Simulation summary

Task: estimate the DFT (LDA) result for stephanite (Ag5S4Sb) (remark: doubtful: it includes the strain energy of another functional's geometry).
Answer: formation energy -0.14 eV per atom

Q: What does vdW-DF-cx give for Nb4S3Te5 (Pm)?
A: The formation energy is -0.71 eV per atom.

Q: What does DFT (LDA) give for BrCuMgSb (P4/mmm, no. 123)?
A: The formation energy is -0.26 eV per atom.

Task: estimate the PET-MAD-S 1.6 (machine-learned potential) result for caesium sulfide (P63/mmc, no. 194).
Answer: formation energy -1.20 eV per atom
As measured, Cs2S (Pnma) has a formation enthalpy of -359.8 kJ/mol (single crystal, 298 K).

Q: What does PBE+SOC give for Ge4S5Te3 (Cm) (remark: doubtful: it includes the strain energy of another functional's geometry)?
A: The formation energy is -0.03 eV per atom.

Task: estimate the DFT-PBEsol result for orthorhombic zinc tin nitride (Pna21, no. 33) (remark: doubtful: it includes the strain energy of another functional's geometry).
Answer: formation energy -0.07 eV per atom

Task: estimate the RPBE result for CdCrO4 (I41/amd).
Answer: formation energy -1.48 eV per atom

Task: estimate the r²SCAN+rVV10 result for BInP2 (P-3m1, no. 164).
Answer: formation energy 0.30 eV per atom